DFT results

| Crystal | Space group | Case | Functional | Remark | Result |
|---|---|---|---|---|---|
| trigonal NaSrLaF₆ | P3 | oxygen on the fluorine site (next to 8 F, 1 La, 1 Na and 2 Sr), 5.56% O doping | DFT (r2SCAN) | - | net spin moment of the cell 1 μB; largest spin moment on one atom 0.904 μB |
| cubic CrAl₇ | Fm-3m | neutral aluminum vacancy (next to 10 Al and 2 Cr), supercell of 32 atoms | hybrid DFT (HSE06) | doubtful | net spin moment of the cell 15.06 μB |